Computed values

We ran HSE06 on r²SCAN geometries on an O atom (bonded to 1 In and 2 Ga; to 2 Ga and 1 Zn without the defect; 2.91 Å from the defect) at an O vacancy holding one H (charge +1; as H on metal; the missing O was bonded to 2 Ga and 1 Zn; nearest metals Ga at 2.0 Å, Ga at 2.0 Å, Zn at 2.9 Å, Ga at 3.2 Å and Ga at 3.3 Å) in amorphous In-Ga-Zn oxide (In:Ga:Zn = 1:3:2) (remark: such values missed their lab check; a learned potential made the glass) and found that its quadrupole coupling C_Q of ¹⁷O is 5.52 MHz.
When a free-standing (111) film of 4 cation layers cut from polar orthorhombic (Pca21) ZrO2 (polar axis c, with 1 × (F⁻ added on the positive face and O replaced by F on the negative face) per 46 Å² cell) is calculated with r²SCAN+rVV10 (remark: not checked against measurements), the mean bond length of O bound to 4 cations (at the polarization's positive face) is 2.19 Å and the mean Bader charge of O bound to 4 cations (at the polarization's positive face) is -1.35 e.
We ran optB88-vdW//rev-vdW-DF2 on HF adsorbed on Al-terminated θ-CuAl2(001) precovered with 10.9 F per nm² (1.46 nm² cell) (remark: the same calculation in rev-vdW-DF2 missed its lab check on clean surfaces; the surface itself rearranges; the layer rearranges into a lower form than its reference; the layer has a lower arrangement that the search missed; the search may have missed a lower arrangement of the layer; may include a further rebuilding of the surface) and found that its adsorption energy (negative if bound) is -0.91 eV.
When SiHMe3 adsorbed on 4H-SiC(0001), with one H on each top Si atom (coverage 1.02 per nm², intact) is calculated with r²SCAN+rVV10 (remark: not checked against measurements), the adsorption energy (negative if bound) is -0.25 eV.
We ran r²SCAN+rVV10 on Si(nPr)Cl3 adsorbed on TiN(111), with a full layer of O in the places of the next N, and H on one O in three (coverage 1.08 per nm², intact) (remark: an idealized termination) and found that its deformation energy of the surface is 0.01 eV, its deformation energy of the adsorbate is 0.02 eV, its interaction energy of the deformed adsorbate and surface is -0.77 eV and its nonlocal dispersion term of the adsorption energy is -0.50 eV.
We ran DFT-PBEsol on F interstitial migration in α-BeO (path: the lowest for long-range travel within one plane, charge -1) (remark: not checked against measurements) and found that its migration barrier is 0.51 eV.
When HfCl4 adsorbed on a full inhibitor layer of benzenethiol (bound by PhSH → C6H5* + S* + ½ H2; 1.9 per nm²), less one molecule per cell, on clean (0001) surface of ruthenium (1.57 nm² cell) is calculated with transition-state theory on r²SCAN+rVV10 (remark: not checked against measurements; with estimated vibrations), the Arrhenius activation energy of molecular desorption (250 °C) is 2.77 eV, the log10 of the prefactor of molecular desorption in s⁻¹ (250 °C) is 17.6, the log10 of the rate constant of molecular desorption in s⁻¹ (150 °C) is -15.4, the log10 of the rate constant of molecular desorption in s⁻¹ (250 °C) is -9.1 and the log10 of the rate constant of molecular desorption in s⁻¹ (350 °C) is -4.8.
When an O atom (bonded to 1 In, 1 Ga and 1 Zn; 2.71 Å from the defect) at interstitial H (charge +1; as a hydroxyl; nearest metals Zn at 2.4 Å, Zn at 2.5 Å, Ga at 2.6 Å, In at 2.8 Å and Zn at 2.8 Å) in amorphous InGaZnO4 quenched at 270 K/ps is calculated with DFT-r2SCAN (remark: such values missed their lab check; a learned potential made the glass; includes a lasting rearrangement of the glass), the quadrupole coupling C_Q of ¹⁷O is 4.57 MHz and the field-gradient asymmetry η is 0.30.